Simulation summary

| Crystal | Symmetry | Case | Method | Remark | Result |
|---|---|---|---|---|---|
| electron-induced cleavage of a free Ru(CO)2(N2) molecule into neutral Ru(CO)(N2), the CO⁺ fragment ion and 2 outgoing electrons | - | - | CCSD(T)//ωB97X-D3(BJ) | not checked against measurements | thermochemical threshold energy at 0 K 15.92 eV |
| amorphous SiO2 with 4.1 Si-CH3 per nm² | - | etch step (*O)3Si(CH3) + HF(g) + NH3(g) → (*O)2SiF(CH3) + *OH + NH3(g) (HF breaking the Si-O back bond, with NH3 as the proton's relay), at the Si that starts bonded to O at 1.62, O at 1.64, O at 1.67 and C at 1.85 Å, whose 1.62 Å bond breaks, 1.45 nm² cell | HSE06-D3(BJ)//r2SCAN+rVV10 with a ωB97M-V cluster correction | not checked against measurements; a better way to the gas may need less; may include the release of crowding strain; one patch of a glass that a learned potential made; one site of one small amorphous model | desorption energy of the gaseous product 0.48 eV |
| amorphous InGaZnO4 cooled from the melt at 3 K/ps | - | O atom (bonded to 2 In and 1 Zn; 4.00 Å from the defect) at an O vacancy (charge +2; the missing O was bonded to 3 Ga; nearest metals Ga at 1.7 Å, Ga at 2.1 Å, Ga at 2.7 Å, Ga at 2.7 Å and In at 3.3 Å) | r²SCAN | such values missed their lab check; a learned potential made the glass; includes a lasting rearrangement of the glass | quadrupole coupling C_Q of ¹⁷O 6.15 MHz; field-gradient asymmetry η 0.32 |
| Mo3Al | Pm-3n | Co on Al's site | PBEsol | not checked against measurements | formation energy relative to that of Co's most stable site (extreme Mo-rich limit, where a native defect costs no energy) 0.00 eV; formation energy relative to that of Co's most stable site (extreme Al-rich limit, where a native defect costs no energy) 1.31 eV; formation energy relative to that of Co's most stable site (chemical potentials midway between their two extremes) 0.00 eV |
| gas-phase DEA channel In(OH)3 + e⁻ → In(OH)2⁻ + OH | - | - | B2GP-PLYP-D3(BJ)//ωB97X-D3(BJ) | not checked against measurements | thermochemical threshold energy at 0 K 1.07 eV |
| decomposition of surface-bound CH3CHCH2 to surface-bound CH3CHCH and hydrogen adatom on Mo(321) | - | - | optB88-vdW//rev-vdW-DF2 | not checked against measurements | reaction energy (each species adsorbed separately) -0.37 eV |
| gallium(III) antimonide (GaSb) | - | chlorine in an interstitial position | r2SCAN+rVV10 | - | distance from the Cl atom to its nearest neighbour, Ga (charge +1) 2.29 Å |
| gas-phase dissociative electron attachment e⁻ + Si(OH)2(OMe) → Si(OH)2 + OCH3⁻ | - | - | r2SCAN-D4//ωB97X-D3(BJ) | not checked against measurements | thermochemical threshold energy at 0 K 1.54 eV |
| amorphous Ga-Zn oxide (Ga:Zn = 2:1) | - | O atom (bonded to 3 Ga at 1.86 to 2.02 Å), defect-free, quenched sample 2 | r2SCAN with semicore states | such values missed their lab check; a learned potential made the glass | quadrupole coupling C_Q of ¹⁷O 3.68 MHz |
| gaseous P(OEt)2 | - | name: diethoxophosphorus | ωB97M-V without VV10//ωB97X-D3(BJ) | not checked against measurements | mean static electronic polarizability 13.0 Å³ |
| gaseous BCl2(OEt) | - | name: dichloro(ethoxy)borane | ωB97M-V//ωB97X-D3(BJ) | - | Cl 3p share of the orbital emptied by vertical ionization 56 %; O 2p share of the orbital emptied by vertical ionization 28 %; C 2p share of the orbital emptied by vertical ionization 11 %; root-mean-square radius of the orbital emptied by vertical ionization 2.1 Å |
| shorted SrRuO3(001)/BaTiO3(001)/SrRuO3(001) MFM stack (tetragonal P4mm ferroelectric, SrO electrode termination) | - | 17 cation planes thick, ending in TiO2, cubic perovskite SrRuO3 strained to fit the film, abrupt single-domain model, with Hf in place of all the outermost cations at its top interface | RPBE on r2SCAN+rVV10 geometries | not checked against measurements | energy difference between the polarities (polarized up minus down) 0.04 J/m² |
| a-Al2O3 with a surface OH coverage of 7.2 per nm² | - | reaction W(CO)6 → W(CO)5* + CO, 1.11 nm² cell, gas at 10 Pa | transition-state theory on r2SCAN+rVV10 | this method missed its lab check on sticking probabilities; one patch of a glass that a learned potential made; other bonds change too; the slab has a lower form | log10 of the reverse rate constant in s⁻¹ (250 °C) 6.1; log10 of the reaction probability per collision (250 °C) -10.5 |
| β-trisilicon tetranitride | P63/m | zinc-on-silicon substitution, charge -2, no free-carrier scattering, 1e20 defects/cm³, averaged over directions | PBEsol (partly with r2SCAN force constants) + T-matrix and Boltzmann transport | the same calculation in r2SCAN missed its lab check on dopants that give free carriers; the defect's scattering is probably a little low; may not be converged in the phonon mesh; this method makes the pure crystal's conductivity far too high | lattice thermal conductivity at 300 K (free paths limited by boundaries to 20 nm) 15.4 W/(m K); lattice thermal conductivity at 300 K (free paths limited by boundaries to 100 nm) 26.6 W/(m K); lattice thermal conductivity at 300 K (free paths limited by boundaries to 1000 nm) 42.3 W/(m K) |
| Si3Ge (P-4m2) with In on 4.17% of the Si sites (1.5×10²¹ cm⁻³) | - | ordered alloy, periodic array of neutral dopants, site beside 2 Si and 2 Ge, at the undoped r2SCAN lattice, site symmetry mm2 | r²SCAN | not checked against measurements; another form is close in energy, and other methods may prefer it | change from spin-orbit coupling in the Fermi level's depth in the band (undoped host with as many holes in rigid bands) 0.037 eV |
| substitutional Pt at the Si site 2.6 Å below the Si-terminated (011) surface of MnP-type RhSi | - | axes b < a < c | r2SCAN+rVV10 on rescaled rev-vdW-DF2 geometries | the same calculation in rev-vdW-DF2 missed its lab check on pure metals | substitution energy (Pt taken from solid Pt, Si returned to solid Si) 3.03 eV; segregation energy (from the like site 4.2 Å deep, negative if this site is favored) -0.19 eV |